Calculated properties

harmonic transition-state theory on RPBE//rev-vdW-DF2 predicts that the conversion of H2O* + O* to 2 OH* on the Si-terminated TaSi2(10-12) slab has a base-10 logarithm of the per-site reverse rate constant in s⁻¹ at 300 °C and unit coverages of 9.2. harmonic transition-state theory on RPBE//rev-vdW-DF2 predicts that BHCl2* → BCl2* + H* on Cu(111) has a base-10 logarithm of the per-site reverse rate constant in s⁻¹ at 300 °C and unit coverages of 10.3 and a log10 of the reactive sticking probability at 300 °C of -9.4. harmonic transition-state theory on rev-vdW-DF2 gives the reaction SiH3OH* → SiH2OH* + H* on Ru(10-15) (remark: this method missed its lab check on barriers; a bond is so stretched that an adsorbate may be little more than its pieces; it probably has a faster way to split; no saddle, as the path falls straight to the products; a reactant or product has no intact minimum) a base-10 logarithm of the per-site reverse rate constant in s⁻¹ at 300 °C and unit coverages of 10.7. harmonic transition-state theory on optB88-vdW//rev-vdW-DF2 predicts that the reaction Si2* → 2 Si* on Si-terminated tetragonal WSi2(112) (remark: the same calculation in rev-vdW-DF2 missed its lab check on barriers; the saddle has no imaginary mode on a rigid slab; the surface itself rearranges) has a base-10 logarithm of the per-site reverse rate constant in s⁻¹ at 300 °C and unit coverages of 12.5. harmonic transition-state theory on optB88-vdW//rev-vdW-DF2 predicts that the loss of the CH3CH(CH2)CH3 ligand from adsorbed Al(CH3CH(CH2)CH3)(Cp) to form surface-bound Al(Cp) and CH3CH(CH2)CH3 species on Al/Co-terminated CoAl(110) (remark: the same calculation in rev-vdW-DF2 missed its lab check on barriers; a much lower path may exist) has a base-10 logarithm of the per-site reverse rate constant in s⁻¹ at 300 °C and unit coverages of 2.5. harmonic transition-state theory on rev-vdW-DF2 predicts that O3* → O2* + O* on Rh(111) (remark: this method missed its lab check on barriers; it probably has a faster way to split; no saddle, as the path falls straight to the products; a reactant or product has no intact minimum) has a base-10 logarithm of the per-site reverse rate constant in s⁻¹ at 300 °C and unit coverages of -8.4. harmonic transition-state theory on RPBE//rev-vdW-DF2 predicts that the reaction Si2H6* → 2 SiH3* on Si-terminated C54-TiSi2(111) precovered with 4.4 CH3CH(CH3)O per nm² (supercell area of 1.36 nm²) (remark: the surface itself rearranges; an adsorbed state may be short-lived; the layer has a lower arrangement that the search missed; counts from the reactant's rearranged layer; the top may be too high, as its layer is in a higher form than the reactant's; the search may have missed a lower arrangement of the layer; only an estimate, as no saddle converged) has a base-10 logarithm of the per-site reverse rate constant in s⁻¹ at 300 °C and unit coverages of 11.1. harmonic transition-state theory on r2SCAN+rVV10//rev-vdW-DF2 gives cleavage of CHNH2* into NH2* and CH* on PtSi(011) terminated by Si (axis convention b < a < c) (remark: the same calculation in rev-vdW-DF2 missed its lab check on barriers; the surface itself rearranges) a base-10 logarithm of the per-site reverse rate constant in s⁻¹ at 300 °C and unit coverages of -0.6. harmonic transition-state theory on RPBE//rev-vdW-DF2 predicts that the reaction acac* → CH3CCHC(CH3)O* + O* on Al-terminated θ-CuAl2(001) (acac: acetylacetonate) has a base-10 logarithm of the per-site reverse rate constant in s⁻¹ at 300 °C and unit coverages of 0.8. harmonic transition-state theory on rev-vdW-DF2 predicts that Br loss from Ta(NH2)Br4* to give Ta(NH2)Br3* and Br* on the N-terminated (10-11) facet of epsilon-TaN (remark: this method missed its lab check on barriers; no saddle, as the path falls straight to the products; a reactant or product has no intact minimum) has a base-10 logarithm of the per-site reverse rate constant in s⁻¹ at 300 °C and unit coverages of -3.3. harmonic transition-state theory on optB88-vdW//rev-vdW-DF2 predicts that the surface step H2O* + I* ⟶ HI* + OH* on Al3Ti(110) terminated by Al (remark: the same calculation in rev-vdW-DF2 missed its lab check on barriers) has a base-10 logarithm of the per-site reverse rate constant in s⁻¹ at 300 °C and unit coverages of 11.0. harmonic transition-state theory on r2SCAN+rVV10//rev-vdW-DF2 predicts that the dissociation step *Al(C2H5)2I → *Al(C2H5)I + *C2H5 on the (111) facet of Al3Sc terminated by both Al and Sc (remark: the same calculation in rev-vdW-DF2 missed its lab check on barriers) has a base-10 logarithm of the per-site reverse rate constant in s⁻¹ at 300 °C and unit coverages of 6.7 and a log10 of the reactive sticking probability at 300 °C of 0.0. harmonic transition-state theory on rev-vdW-DF2 predicts that the reaction SiH3N(C(CH3)(NCH3))(CH3)* → Me-amd* + SiH3* on Sc/Si-terminated ScSi(010) (axes c < a < b) (Me-amd: N,N'-dimethylacetamidinate) (remark: this method missed its lab check on barriers; the program warned about an electronic state; it probably has a faster way to split) has a base-10 logarithm of the per-site reverse rate constant in s⁻¹ at 300 °C and unit coverages of 2.5. harmonic transition-state theory on optB88-vdW//rev-vdW-DF2 predicts that the reaction SiF2I* → SiFI* + F* on Si-terminated hexagonal MoSi2(10-11) (remark: the same calculation in rev-vdW-DF2 missed its lab check on barriers; the surface itself rearranges) has a base-10 logarithm of the per-site reverse rate constant in s⁻¹ at 300 °C and unit coverages of 9.7. harmonic transition-state theory on RPBE//rev-vdW-DF2 predicts that SiHCl3* → SiHCl2* + Cl* on Ni(111) (remark: it probably has a faster way to split; the saddle is mainly another motion than the bond's breaking) has a base-10 logarithm of the per-site reverse rate constant in s⁻¹ at 300 °C and unit coverages of -1.1 and a log10 of the reactive sticking probability at 300 °C of -13.8. harmonic transition-state theory on rev-vdW-DF2 gives the dissociation of adsorbed AlH(CH3)F into adsorbed Al(CH3)F and H on the Al/Ir-terminated IrAl(110) surface (remark: this method missed its lab check on barriers; no saddle was found on the path) a base-10 logarithm of the per-site reverse rate constant in s⁻¹ at 300 °C and unit coverages of 11.8 and a log10 of the reactive sticking probability at 300 °C of 0.0. harmonic transition-state theory on optB88-vdW//rev-vdW-DF2 gives the reaction iPr-dad* → 2 CH3CH(CH3)NCH* on Ni/Si-terminated NiSi(111) (iPr-dad: 1,4-diisopropyl-1,4-diazabutadiene) (remark: the same calculation in rev-vdW-DF2 missed its lab check on barriers; the barrier may be too low, as DFT didn't follow the whole path) a base-10 logarithm of the per-site reverse rate constant in s⁻¹ at 300 °C and unit coverages of 6.5 and a log10 of the reactive sticking probability at 300 °C of 0.0. harmonic transition-state theory on rev-vdW-DF2 predicts that the TiI4* + AlH2* ⟶ AlH2I* + TiI3* step at the Al-terminated γ-TiAl (110) slab (remark: this method missed its lab check on barriers; a bond is so stretched that an adsorbate may be little more than its pieces; the path may rise further; only an estimate, as no saddle converged) has a base-10 logarithm of the per-site reverse rate constant in s⁻¹ at 300 °C and unit coverages of -2.8. harmonic transition-state theory on rev-vdW-DF2 predicts that the decomposition of surface-bound H2 to 2 surface-bound hydrogen atoms on Ir(111) already carrying 16.5 Si per nm² (supercell area of 1.03 nm²) (remark: this method missed its lab check on clean surfaces' barriers; the layer has a lower arrangement that the search missed; the layer is metastable) has a base-10 logarithm of the per-site reverse rate constant in s⁻¹ at 300 °C and unit coverages of -2.0 and a log10 of the reactive sticking probability at 300 °C of -7.0. harmonic transition-state theory on r2SCAN+rVV10//rev-vdW-DF2 gives the reaction Al(CH3O)I* → AlI* + CH3O* on Al-terminated Al3Ta(110) (remark: the same calculation in rev-vdW-DF2 missed its lab check on barriers; the surface itself rearranges; the saddle has no imaginary mode on a rigid slab) a base-10 logarithm of the per-site reverse rate constant in s⁻¹ at 300 °C and unit coverages of 12.9. harmonic transition-state theory on RPBE//rev-vdW-DF2 predicts that the reaction Mo(NH)(OH)* + H* → Mo(NH)* + H2O* on Mo/N-terminated β-Mo2N(001) (remark: the program warned about an electronic state; probably too high; only an estimate, as no saddle converged) has a base-10 logarithm of the per-site reverse rate constant in s⁻¹ at 300 °C and unit coverages of 9.3. harmonic transition-state theory on RPBE//rev-vdW-DF2 gives the reaction MoF* → Mo* + F* on Mo(110) precovered with 8.9 C per nm² (1.12 nm² cell) (remark: the surface itself rearranges; the layer rearranges into a lower form than its reference; the layer has a lower arrangement that the search missed; the barrier may be too high, as the path starts above the reactants' lowest state; the layer rearranges into a higher form than its reference, and a lower one may exist; may include a further rebuilding of the surface; the barrier may be too low, as DFT didn't follow the whole path) a base-10 logarithm of the per-site reverse rate constant in s⁻¹ at 300 °C and unit coverages of 0.9. harmonic transition-state theory on RPBE//rev-vdW-DF2 predicts that the reaction Al(CH3CH(CH2)CH3)2(Me-amd)* → Al(CH3CH(CH2)CH3)2* + Me-amd* on Al/Rh-terminated RhAl(110) (Me-amd: N,N'-dimethylacetamidinate) has a base-10 logarithm of the per-site reverse rate constant in s⁻¹ at 300 °C and unit coverages of 6.2 and a log10 of the reactive sticking probability at 300 °C of -14.7. harmonic transition-state theory on rev-vdW-DF2 predicts that the reaction Ru(chd)(CO)3* → Ru(cyclo[CH2CHCHCHCHCH])(CO)3* + H* on Al-terminated RuAl(100) (chd: 1,3-cyclohexadiene) (remark: this method missed its lab check on barriers; the barrier may be too low, as DFT didn't follow the whole path) has a base-10 logarithm of the per-site reverse rate constant in s⁻¹ at 300 °C and unit coverages of 3.0 and a log10 of the reactive sticking probability at 300 °C of -0.1.